Computed values

Crystal	Symmetry	System	Functional	Y vacancy formation energy with RPA correction [eV]
YAg4Al2	I4/mmm	neutral Y vacancy	r2SCAN with the RPA's correction	2.80